DFT results

Compound, System, Functional, Remark, Result
chd adsorbed on Rh(111) precovered with 7.9 CO per nm², "1.01 nm² cell, chd: 1,3-cyclohexadiene", RPBE//rev-vdW-DF2, the same calculation in rev-vdW-DF2 missed its lab check on clean surfaces, ΔE_ads (negative for stable adsorption) 0.95 eV; weakening of adsorption relative to the clean surface (positive if weaker) 1.65 eV
Ru(Me-amd)2(CO)2 adsorbed on Al-terminated RuAl(100) precovered with 22.3 Ru per nm², "1.61 nm² cell, Me-amd: N,N'-dimethylacetamidinate", RPBE//rev-vdW-DF2, the same calculation in rev-vdW-DF2 missed its lab check on clean surfaces; an adsorbed state may be short-lived; the search may have missed a lower arrangement of the layer, ΔE_ads (negative for stable adsorption) -2.87 eV
"Si2H6 on CoSi(100) (Co/Si termination) precovered by 1,4-diisopropyl-1,4-diazabutadiene at 0.6 per nm²", "1.56 nm² cell, iPr-dad: 1,4-diisopropyl-1,4-diazabutadiene", RPBE//rev-vdW-DF2, the same calculation in rev-vdW-DF2 missed its lab check on clean surfaces; it may split as it lands, ΔE_ads (negative for stable adsorption) -1.28 eV
atomic Cl adsorbed on Al/Ni-terminated NiAl(110) precovered with 22.4 Ni per nm², 0.94 nm² cell, RPBE//rev-vdW-DF2, the same calculation in rev-vdW-DF2 missed its lab check on clean surfaces; the surface itself rearranges; the layer rearranges into a lower form than its reference, ΔE_ads (negative for stable adsorption) -3.84 eV; weakening of adsorption relative to the clean surface (positive if weaker) -1.07 eV
SiH(NMe2)3 adsorbed on bare Pd(111), "coverage 0.95 per nm², intact", rev-vdW-DF2, "the same calculation in r2SCAN+rVV10 missed its lab check; partly dissociated, with a bond stretched by over 18%; at best metastable, as a reacted form is lower in r2SCAN+rVV10", binding energy to the surface (negative if bound) -1.49 eV
"NH2 adsorbed on germanium (100)-(2×1) with one SH and one H on every dimer, the SH groups lined up on the same side of the row", "coverage 0.78 per nm², intact", r2SCAN+rVV10, "not checked against measurements; at best metastable, as a reacted form is lower in r2SCAN+rVV10; a bond of the surface opens", binding energy to the surface (negative if bound) -1.54 eV
ClF3 on chlorine-terminated monoclinic HfO2(-111) with terminal and bridging Cl densities of 2.3 and 6.9 per nm², "coverage 0.76 per nm², intact", rev-vdW-DF2//r2SCAN+rVV10, "not checked against measurements; partly dissociated, with a bond stretched by over 18%; at best metastable, as a reacted form is lower in r2SCAN+rVV10", binding energy to the surface (negative if bound) -0.63 eV
CF2 adsorbed on α-cristobalite SiO2(101) with 4.9 OCH3 per nm², "coverage 0.61 per nm², intact", RPBE-D3//r2SCAN+rVV10, "not checked against measurements; distant slab atoms move, so it may depend on the cell's size; at best metastable, as a reacted form is lower in r2SCAN+rVV10", binding energy to the surface (negative if bound) -0.09 eV
NH2 adsorbed at the bare (100) facet of ZrN, "coverage 0.73 per nm², intact", rev-vdW-DF2, the same calculation in r2SCAN+rVV10 missed its lab check; the program warned about an electronic state, binding energy to the surface (negative if bound) -3.51 eV
AlI3 adsorbed on Al-terminated γ-TiAl(110) precovered with 8.8 Cl per nm², 1.37 nm² cell, optB88-vdW//rev-vdW-DF2, "the same calculation in rev-vdW-DF2 missed its lab check on clean surfaces; the surface itself rearranges; the layer rearranges into a higher form than its reference, and a lower one may exist; the layer has a lower arrangement that the search missed; the search may have missed a lower arrangement of the layer; may include a further rebuilding of the surface; the layer is metastable", ΔE_ads (negative for stable adsorption) -1.46 eV
Cu(Me-amd) adsorbed on Al-terminated θ-CuAl2(001) precovered with 6.8 CH3 per nm², "1.46 nm² cell, Me-amd: N,N'-dimethylacetamidinate", rev-vdW-DF2, "this method missed its lab check on clean surfaces; the surface itself rearranges; the layer rearranges into a higher form than its reference, and a lower one may exist", ΔE_ads (negative for stable adsorption) -3.50 eV
MgCp2 adsorbed on a free monolayer of WS2, "coverage 0.72 per nm², intact", rev-vdW-DF2//r2SCAN+rVV10, not checked against measurements, binding energy to the surface (negative if bound) -0.49 eV
"N2O adsorbed on Si(111), with one Cl on each top Si atom", "coverage 0.87 per nm², intact", ωB97M-V//r2SCAN+rVV10, not checked against measurements, binding energy to the surface (negative if bound) -0.15 eV
Sc(N(CH3)2)3 adsorbed on Al/Sc-terminated Al3Sc(111) precovered with 3.4 N(CH3)2 per nm², 2.03 nm² cell, RPBE//rev-vdW-DF2, "the same calculation in rev-vdW-DF2 missed its lab check on clean surfaces; the layer rearranges into a higher form than its reference, and a lower one may exist; an adsorbed state may be short-lived", ΔE_ads (negative for stable adsorption) 2.16 eV; weakening of adsorption relative to the clean surface (positive if weaker) 2.90 eV
HBr adsorbed at the bare (110) facet of GaP, "coverage 0.80 per nm², intact", HSE06-D3//r2SCAN+rVV10, "the same calculation in r2SCAN+rVV10 missed its lab check; at best metastable, as a reacted form is lower in r2SCAN+rVV10", binding energy to the surface (negative if bound) -0.50 eV
(methylcyclopentadienyl)trimethylplatinum on pristine ruthenium (0001), "coverage 0.99 per nm², intact", rev-vdW-DF2, "the same calculation in r2SCAN+rVV10 missed its lab check; partly dissociated, with a bond stretched by over 18%; at best metastable, as a reacted form is lower in r2SCAN+rVV10", binding energy to the surface (negative if bound) -2.20 eV
SiCl3F adsorbed on Co/Si-terminated CoSi2(110), -, optB88-vdW//rev-vdW-DF2, the same calculation in rev-vdW-DF2 missed its lab check, "ΔE_ads (negative for stable adsorption) -0.51 eV; formation energy relative to HF(g), SiH4(g), HCl(g) and H2(g) -4.28 eV"
"HN(CH3)2–NiSi(010) adsorption system (nickel/silicon surface termination, Miller indices in the b < a < c setting)", -, rev-vdW-DF2, this method missed its lab check, "ΔE_ads (negative for stable adsorption) -1.45 eV; E_form (ref. CH4(g), NH3(g), H2(g)) 0.44 eV"
HCHO adsorbed on Mo(110) precovered with 6.2 Br per nm², 1.12 nm² cell, RPBE//rev-vdW-DF2, the same calculation in rev-vdW-DF2 missed its lab check on clean surfaces, ΔE_ads (negative for stable adsorption) -0.76 eV; weakening of adsorption relative to the clean surface (positive if weaker) 0.81 eV
SiMe3(OH) adsorbed on bare monoclinic ZrO2(-111), "coverage 0.75 per nm², intact", HSE06-D3//r2SCAN+rVV10, "not checked against measurements; at best metastable, as a reacted form is lower in r2SCAN+rVV10", binding energy to the surface (negative if bound) -1.85 eV
"SiH2I2 at Ni-terminated Ni2Si(100) (δ phase, b < a < c axis convention) precovered by 5.7 Cl per nm²", 1.05 nm² cell, rev-vdW-DF2, this method missed its lab check on clean surfaces; an adsorbed state may be short-lived; it may split as it lands, ΔE_ads (negative for stable adsorption) -1.44 eV
PH3 on the (0001) face of β-Si3N4 carrying 6.0 Si–H and 6.0 NH per square nanometre, "coverage 0.67 per nm², intact", ωB97M-V//r2SCAN+rVV10, not checked against measurements, binding energy to the surface (negative if bound) -0.30 eV
MoF6 adsorbate on a fluorinated anatase TiO2(101) slab with 5.2 nm⁻² terminal F and 5.2 nm⁻² bridging F, "coverage 0.86 per nm², intact", RPBE-D3//r2SCAN+rVV10, not checked against measurements, binding energy to the surface (negative if bound) -0.29 eV
SiH3CH3 adsorbed on Si-terminated TaSi2(10-12) precovered with 7.9 CH3 per nm², 1.53 nm² cell, optB88-vdW//rev-vdW-DF2, the same calculation in rev-vdW-DF2 missed its lab check on clean surfaces; the surface itself rearranges; the layer rearranges into a lower form than its reference; an adsorbed state may be short-lived, ΔE_ads (negative for stable adsorption) -0.13 eV
AlCpCl2 adsorbed on Al/Cu-terminated η2-CuAl(001) (axes b < c < a), -, r2SCAN+rVV10//rev-vdW-DF2, the same calculation in rev-vdW-DF2 missed its lab check, "ΔE_ads (negative for stable adsorption) -2.28 eV; ΔE_form (ref. Al(s), CH4(g), HCl(g), H2(g)) 1.94 eV"
XeF2/hexagonal La2O3(0001) (clean), "coverage 0.83 per nm², intact", HSE06-D3//r2SCAN+rVV10, "not checked against measurements; at best metastable, as a reacted form is lower in r2SCAN+rVV10", binding energy to the surface (negative if bound) -0.59 eV
AsH3 adsorbed at the bare (10-10) facet of AlN, "coverage 1.08 per nm², intact", rev-vdW-DF2//r2SCAN+rVV10, "not checked against measurements; at best metastable, as a reacted form is lower in r2SCAN+rVV10", binding energy to the surface (negative if bound) -0.84 eV
(methylcyclopentadienyl)trimethylplatinum on pristine tungsten (110), "coverage 0.88 per nm², intact", vdW-DF2, "the same calculation in r2SCAN+rVV10 missed its lab check; partly dissociated, with a bond stretched by over 18%; at best metastable, as a reacted form is lower in r2SCAN+rVV10", binding energy to the surface (negative if bound) -2.14 eV
SiH2I2(ads) on clean Ni(111), "coverage 1.20 per nm², intact", r2SCAN+rVV10, "this method missed its lab check; at best metastable, as a reacted form is lower in r2SCAN+rVV10", binding energy to the surface (negative if bound) -1.21 eV
RhCl(CO)2 adsorbed on Si-terminated MnP-type RhSi(011) (axes b < a < c) precovered with 7.6 CH3 per nm², 1.58 nm² cell, r2SCAN+rVV10//rev-vdW-DF2, "the same calculation in rev-vdW-DF2 missed its lab check on clean surfaces; the surface itself rearranges; the layer rearranges into a higher form than its reference, and a lower one may exist; the search may have missed a lower arrangement of the layer", ΔE_ads (negative for stable adsorption) -2.15 eV
SiH2(NHtBu)2 adsorbed on bare Ta(110), "coverage 0.81 per nm², intact", rev-vdW-DF2, "the same calculation in r2SCAN+rVV10 missed its lab check; at best metastable, as a reacted form is lower in r2SCAN+rVV10", binding energy to the surface (negative if bound) -3.00 eV
WCl5 adsorbed at 4.8 CH3 nm⁻² precoverage on the Si-terminated tetragonal WSi2(112) surface, 1.24 nm² cell, rev-vdW-DF2, this method missed its lab check on clean surfaces; an adsorbed state may be short-lived, ΔE_ads (negative for stable adsorption) -0.64 eV